{"compound": "Mg2Zn4SeS4Te", "space_group": "Cm", "method": "OFR2", "remark": "doubtful: it includes the strain energy of another functional's geometry", "mixing energy relative to Mg2Zn4Se5Te and Mg2Zn4S5Te in the Cm structure [meV/atom]": -7.887}
{"compound": "Mg2Zn4Se2S3Te", "space_group": "Cm", "method": "r²SCANh", "remark": "doubtful: it includes the strain energy of another functional's geometry", "mixing energy relative to Mg2Zn4Se5Te and Mg2Zn4S5Te in the Cm structure [meV/atom]": -1.945}